We ran DFT (r2SCAN) on S at the asymmetric 52.2° grain boundary (3 -4 0)/(2 -11 10) (Σ75) in CsCl-type NiAl (lowest arrangement found, 3.25 solute atoms per nm²) (remark: the solute changed the boundary's structure) and found that its shortest S-Ni distance is 2.18 Å and its mean Voronoi volume of the S solute atoms is 14.4 Å³.